DFT results

## ZrTi<sub>4</sub>In<sub>3</sub> in P4/mmm
r²SCAN results
reflectance (450 nm): 50 %
reflectance (550 nm): 52 %
reflectance (633 nm): 54 %
reflectance (650 nm): 53 %

## LaMg<sub>6</sub>In<sub>4</sub> in P-6m2
r²SCAN results
states at the Fermi level: 0.34 per eV per atom

## Ca2Pd3PtAl4 in P-4m2
r²SCAN results
formation energy: -0.87 eV per atom

## CaAg<sub>2</sub>Au<sub>4</sub>Al in R-3m
r²SCAN results
electrons per atom (filled shells, Ag 4d): 9.9
band centre from the Fermi level (filled shells, Ag 4d): -4.76 eV
electrons per atom (filled shells, Au 5d): 9.7
band centre from the Fermi level (filled shells, Au 5d): -4.76 eV
electrons per atom (filled shells, Al 3p): 2.6
band centre from the Fermi level (filled shells, Al 3p): -4.01 eV

## Y<sub>4</sub>Ir<sub>7</sub>Sn<sub>6</sub> in Im-3m
r²SCAN results
theoretical band gap: 0.00 eV

## Cs3TaTe2S2 in Fmm2
r2SCAN+rVV10 results
mean electron effective mass: 1.00 electron masses

## La<sub>6</sub>Sb<sub>3</sub>P<sub>2</sub>Te in C2/m
r2SCAN+rVV10 results
interband ε2 (0.5 eV): 0.75
interband ε2 (0.75 eV): 0.43
interband ε2 (1 eV): 1.1
interband ε2 (1.25 eV): 3.7
interband ε2 (1.5 eV): 7.7
interband ε2 (2 eV): 7.7

## Na<sub>2</sub>TiF<sub>6</sub> in P321
r²SCAN results
electron density of states mass: 22 m_e
effective density of conduction states at 300 K: 2.6e+21 per cm³
distance to the next conduction band: 0.00 eV
hole density of states mass: 41 m_e
effective density of valence states at 300 K: 6.7e+21 per cm³
distance to the next valence band: 0.00 eV

## Ta<sub>2</sub>NbW<sub>2</sub>Mo<sub>4</sub> in C2/m
r²SCAN results
bulk modulus: 257 GPa

## Ti<sub>5</sub>Sn in P-62m, recoil-free γ-ray resonance absorption by tin-119
r²SCAN results
isomer shift against CaSnO3 or SnO2 (Sn): 1.51 mm/s
quadrupole splitting (Sn): 0.19 mm/s
field gradient Vzz (Sn): -2.26 ×10²¹ V/m²
field gradient's asymmetry (Sn): 0.00

## La<sub>2</sub>Ni<sub>3</sub>PdSn<sub>4</sub> in P-4m2
r²SCAN results
states at the Fermi level per eV per atom of its element (La 5d): 0.77
states at the Fermi level per eV per atom of its element (La 4f): 0.091
states at the Fermi level per eV per atom of its element (Ni 3d): 0.61
states at the Fermi level per eV per atom of its element (Pd 4d): 0.29
states at the Fermi level per eV per atom of its element (Sn 5s): 0.041
states at the Fermi level per eV per atom of its element (Sn 5p): 0.40

## SrAu4Ga2Sn in R-3m
r²SCAN results
quadrupole coupling size (Ga): 42.6 MHz
highest NQR line (Ga): 21.3 MHz
field gradient Vzz (Sn): 0.23 ×10²¹ V/m²
field gradient's asymmetry (Sn): 0.00